Calculated properties

1. ThCr2Si2-type BaPd2As2 (I4/mmm), (100) surface, 6.8 Å film: r2SCAN meta-GGA (remark: doubtful: it includes the strain energy of another functional's geometry) E$_{surf}$ 0.80 J/m²
2. Hf2ZrCN (R3m), (11-20) surface, 4.9 Å film: SevenNet-0 (machine-learned potential) E$_{surf}$ 2.15 J/m²
3. alpha-titanium (No. 194), (11$\bar{2}$0) slab, film thickness 8.7 Å: DFT-LDA E$_{surf}$ 2.36 J/m² [experimental value: Ti (P63/mmc): mean surface energy = 1.7 J/m²]
4. MgCdZn$_{2}$Te$_{4}$ (No. 8), (010) slab, film thickness 6.6 Å: DFT (PBEsol) E$_{surf}$ 0.33 J/m²
5. CdO (F-43m), (110) surface, 10.8 Å film: r2SCAN meta-GGA E$_{surf}$ 0.91 J/m² [experimental value: CdO (Fm-3m): mean surface energy = 0.5 J/m² (rough surface enthalpy from heat of dissolution of powder, heat of solution calorimetry)]
6. Ni$_{2}$AuIn$_{2}$ (No. 156), (11$\bar{2}$0) slab, film thickness 6.4 Å: DFT (PBE) (remark: doubtful: it includes the strain energy of another functional's geometry) E$_{surf}$ 1.13 J/m²
7. Pd$_{2}$GeSi (No. 31), (100) slab, film thickness 7.0 Å: PET-OMAD-S (machine-learned potential) E$_{surf}$ 1.38 J/m²
8. Y$_{2}$ScInN$_{4}$ (No. 166), (11$\bar{2}$0) slab, film thickness 5.0 Å: SevenNet-l3i5 (machine-learned potential) E$_{surf}$ 2.01 J/m²
9. CuSn$_{4}$ (No. 68), (110) slab, film thickness 11.1 Å: WC E$_{surf}$ 0.65 J/m²
10. Fe$_{3}$PtNi$_{2}$ (No. 12), (100) slab, film thickness 11.5 Å: DFT (PBEsol) E$_{surf}$ 2.58 J/m²
11. WMo$_{3}$C$_{4}$ (No. 44), (100) slab, film thickness 7.2 Å: DFT (PBEsol) E$_{surf}$ 3.84 J/m²
12. CoFe$_{2}$ (No. 65), (010) slab, film thickness 11.8 Å: MEAM (force field) E$_{surf}$ 2.38 J/m²
13. CsRbCl2 (P-3m1), (10-10) surface, 16.0 Å film: PET-OMAD-S (machine-learned potential) E$_{surf}$ 0.15 J/m²
14. WMo2 (P-3m1), (0001) surface, 5.4 Å film: r2SCAN meta-GGA E$_{surf}$ 3.37 J/m²
15. fcc copper, (001) slab, film thickness 8.9 Å: BLYP (remark: doubtful: it includes the strain energy of another functional's geometry) E$_{surf}$ 0.88 J/m² [experimental value: Cu (Fm-3m): mean surface energy = 1.67 J/m² (near melting point)]
16. MgAgN (No. 62), (010) slab, film thickness 7.1 Å: RPBE E$_{surf}$ 0.94 J/m²
17. InGaAlN$_{3}$ (No. 156), (11$\bar{2}$0) slab, film thickness 9.9 Å: PET-OMAD-S (machine-learned potential) E$_{surf}$ 1.56 J/m²
18. magnesium tin nitride (No. 156), (11$\bar{2}$0) slab, film thickness 6.9 Å: SevenNet-0+D3(BJ) (machine-learned potential) E$_{surf}$ 1.48 J/m²
19. CaFeCoP$_{2}$ (No. 119), (100) slab, film thickness 3.8 Å: PBE+D2 (remark: doubtful: it includes the strain energy of another functional's geometry) E$_{surf}$ 2.00 J/m²
20. PbZnS2 (R3m), (11-20) surface, 3.9 Å film: DFT (PBEsol) E$_{surf}$ 0.30 J/m²
21. tetrataenite (FeNi), (110) slab, film thickness 7.0 Å: AM05 (remark: doubtful: it includes the strain energy of another functional's geometry) E$_{surf}$ 3.12 J/m²
22. YAl2N3 (P21/m), (100) surface, 11.1 Å film: DFT (PBE) (remark: doubtful: it includes the strain energy of another functional's geometry) E$_{surf}$ 2.61 J/m²
23. Cs$_{2}$CdF$_{4}$ (No. 139), (001) slab, film thickness 14.9 Å: vdW-DF-cx (remark: doubtful: it includes the strain energy of another functional's geometry) E$_{surf}$ 0.22 J/m²
24. TiTaRu$_{2}$ (No. 123), (110) slab, film thickness 8.7 Å: PET-OMat-S (machine-learned potential) E$_{surf}$ 2.23 J/m²